First-principles data

A (0 0 1)-oriented surface of WMo<sub>2</sub>Si<sub>6</sub> [C222, no. 21] (19.6 Å thick) was studied in LDA, where its mean NN distance equals 2.509 angstrom, its distance between the top and bottom atomic planes of the slab equals 17.56 angstrom and its shortest interatomic distance equals 2.418 angstrom.
Within PET-OMat-S+D3(BJ) (machine-learned potential), a sheet of HfSSe [P3m1] (1 layer) is found to have a cleavage energy E<sub>cl</sub> of 0.40 J/m2.
The (110) surface of HfTaNbC3 [I4mm] (4.5 Å film) was studied in r²SCAN, where its surface energy σ equals 1.85 J/m2.
Within PBEsol, a (1 1 0)-oriented surface of zinc-blende HfC [F-43m, no. 216] (8.8 Å thick) is found to have a mean NN distance of 2.110 angstrom, a distance between the top and bottom atomic planes of the slab of 6.943 angstrom and a shortest interatomic distance of 2.085 angstrom.
Within PBE, Ag substituting for Bi in KBi2 [Fd-3m] (1 in 16) (remark: doubtful: the k-mesh, or the interpolation on it, may be too coarse) is found to have a substitution energy E<sub>sub</sub> of 0.68 eV.
A neutral Mo-on-W antisite defect (next to 6 S) in W<sub>2</sub>Mo<sub>2</sub>S<sub>7</sub>Te [P3m1, no. 156] (supercell of 36 atoms) was studied in GFN1-xTB (tight binding) (remark: doubtful: it relaxed to a cell whose proportions differ from the given one's by over 8%), where its calculated max. energy gap near E<sub>F</sub> equals 0.554 eV and its calculated E<sub>LUMO</sub> − E<sub>HOMO</sub> equals 0.554 eV.
A (1 0 0)-oriented surface of Al<sub>2</sub>AsSb [P-4m2, no. 115] (14.8 Å thick) was studied in PET-MAD-S 1.6 (machine-learned potential), where its surface energy σ equals 0.71 J/m2.
A neutral Se vacancy (site 3 of 7) in Mo4Se7Te [P3m1] (48-atom cell, from the pure elements) was studied in r2SCAN+rVV10 (remark: doubtful: it includes the strain energy of another functional's geometry), where its defect formation enthalpy ΔH<sub>f</sub> equals 3.21 eV.
PtAuMg6 [P-6m2] was studied in PBE, where its crystallographic density D<sub>x</sub> equals 5.978 g/cm^3, its mean NN distance equals 2.892 angstrom, its unit-cell edge length a equals 6.000 angstrom, its cell length c equals 4.792 angstrom, its avg. distance from Au to its 12 NNs equals 2.965 angstrom and its avg. distance from Pt to its 12 NNs equals 2.954 angstrom.
TaZrCN [P4/mmm, no. 123] was studied in PBEsol, where its unit-cell edge length a equals 3.168 angstrom, its cell length c equals 4.529 angstrom, its crystallographic density D<sub>x</sub> equals 10.90 g/cm^3, its mean NN distance equals 2.240 angstrom and its shortest interatomic distance equals 2.240 angstrom.
Within PBE, Co<sub>2</sub>MnWP<sub>2</sub> [Pmn2<sub>1</sub>, no. 31] is found to have a DOS within ~0.4 eV of E<sub>F</sub> of 0.719 states/eV per atom, a spin polarisation near the Fermi level of 2.17 %, a largest local magnetic moment (spin contribution) of 2.882 Bohr magnetons and an enthalpy of mixing ΔH<sub>mix</sub> from the Pnma end members CoWP and CoMnP of 24.43 meV atom⁻¹.
Within PET-MAD-S 1.6 (machine-learned potential), Si incorporated on the P sublattice (site 9 of 10) in Ga<sub>10</sub>AlInP<sub>10</sub>As<sub>2</sub> [P1, no. 1] (1 in every 10 substituted) is found to have a substitution energy E<sub>sub</sub> of 1.15 eV.
A (0 1 0)-oriented surface of PbZnS<sub>2</sub> [Cm, no. 8] (5.7 Å thick) was studied in GLLB-SC (remark: doubtful: the cells may differ in a second way, such as a distortion that only some of them made, so their differences needn't come from the stated change), where its calculated electronic band gap equals 1.91 eV.
A (10-10)-oriented slab of ZrGe (around 10 angstroms thick, outermost germanium swapped out for silicon) was studied in PBE, where its mean NN distance equals 2.714 angstrom, its thickness t measured between outermost atomic centres equals 8.280 angstrom and its nearest-neighbour distance from a substitution site to the rest of the slab equals 2.683 angstrom.
Within PBE, Si incorporated on the N sublattice (site 5 of 8) in AlB<sub>3</sub>N<sub>4</sub> [Cm, no. 8] (6.25% Si-doped) is found to have a unit-cell edge length a of 10.37 angstrom, a unit-cell parameter b of 2.733 angstrom, a cell length c of 9.590 angstrom, a mean distance between the dopant and its 4 nearest neighbours of 1.915 angstrom and a lattice volume change on a per-atom basis of 6.017 %.
Within LAK, a (11-20)-oriented surface of Pb<sub>3</sub>S<sub>2</sub>Se [P-3m1, no. 164] (8.4 Å thick) (remark: doubtful: it includes the strain energy of another functional's geometry) is found to have a surface energy σ of 0.23 J/m2.
A neutral P-on-Sb antisite defect in InGaPSb [Pmm2, no. 25] (32-atom supercell, -1.6% in-plane biaxial strain, (001)-oriented in the ordered crystal's frame) was studied in PBE, where its average outward movement of the atoms coordinating the defect site equals -0.206 angstrom and its displacement d<sub>max</sub> of the most displaced host atom equals 0.212 angstrom.
Within PBE, a neutral missing W atom in α-WO<sub>3</sub> [P4/nmm, no. 129] (32-atom supercell, W-rich conditions) (remark: doubtful) is found to have a defect formation enthalpy ΔH<sub>f</sub> of 17.48 eV.
Within HSE06@PBE, the (010) surface of GeSnO4 [Cmmm] (6.6 Å film) is found to have a VBM depth below vacuum of 9.04 eV.
Within r²SCAN, the (001) surface of SrSi2 [P4132] (9.8 Å film) is found to have a surface energy σ of 0.94 J/m2.
A (1 1 0)-oriented surface of TiS<sub>2</sub> [I-42d, no. 122] (7.6 Å thick) was studied in PBEsol, where its VBM depth below vacuum equals 6.61 eV.
Within PBE, Sb incorporated on the Ta sublattice in a sheet of TaWSe<sub>4</sub> (1 in every 6 substituted) is found to have a unit-cell edge length a of 3.409 angstrom, a unit-cell parameter b of 5.946 angstrom, a thickness t measured between outermost atomic centres of 3.449 angstrom, a mean distance between the dopant and its 6 nearest neighbours of 2.750 angstrom and a relative variation of the area per atom of 0.932 %.
Within r²SCAN, Zr<sub>3</sub>Si<sub>3</sub>N<sub>8</sub> [R3, no. 146] is found to have a relative permittivity ε<sub>r</sub> (electronic contribution, averaged over directions) of 6.482, an isotropically averaged refractive index n(λ → ∞) of 2.546 and a Δn (n<sub>e</sub> − n<sub>o</sub>) of -0.053.
TiSiN2O [Cc] was studied in HSE03, where its calculated electronic band gap equals 3.50 eV.